Simulation summary

LiNCO [#63] was studied in GW (G0W0@HSE06), where its theoretical band gap Eg equals 8.1 eV.